Simulation summary

| Compound | Space group | Case | Functional | Remark | a$_{iso}$(¹¹B) [MHz] | b(¹¹B) (A∥ = a + 2b) [MHz] | ¹¹B nuclear quadrupole coupling eQV_zz/h [MHz] | Local spin population from Voronoi analysis [electrons] |
|---|---|---|---|---|---|---|---|---|
| h-BN | P6$_{3}$/mmc, no. 194 | oxygen-silicon pair ($\mathrm{O_{N}}$–$\mathrm{Si_{B}}$), at the measured lattice, charge -1, spin 1/2, about C1 symmetry, nucleus: B with 3 N at 1.43 to 1.46 Å, 2.69 Å from the atom with the most spin | DD-PBE0 on HSE06 geometries | this charge is never the stable one | 12.1 | 0.95 | 3.73 | 0.008 |